Calculated properties

## unsupported (001) nanosheet comprising 3 cationic layers of orthorhombic Pca21-Hf0.5Zr0.5O2, polarization along c, alternating Hf and Zr planes, 1×2 supercell, 1 O²⁻ moved from the negative to the positive surface per 53 Å² cell
HSE06 on r2SCAN+rVV10 geometries results
remark: this method missed its lab check; it may have no barrier to the lower form; only metastable; the k-mesh can miss a band edge
ionization energy from the bulk VBM at the positive polar surface: 9.32 eV
bulk-referenced IP on the negative side of the polarization: 8.49 eV